Computed values

Zr2Mo2C3 [R3m, No. 160] was studied in GGA-PBEsol, where its bulk modulus equals 229 GPa.
Co5Pt2 [C2/m, No. 12] was studied in MACE-MPA-0 (machine-learned potential), where its bulk modulus equals 226 GPa.
Within EAM (force field), CoPdPt3Ni4 [Fmm2, No. 42] is found to have a bulk modulus of 205 GPa.
Within PET-OMAD-S (machine-learned potential), In2SbAsS6Se2 [P1, No. 1] is found to have a bulk modulus of 15 GPa.